r2SCAN meta-GGA predicts that a freestanding sheet of GeBiSbTe4 (isotropic in-plane strain of +2.4%) (remark: doubtful) has an IP of 5.50 eV.
DFT-LDA gives a freestanding sheet of Pb2SSe (remark: doubtful) an IP of 4.52 eV.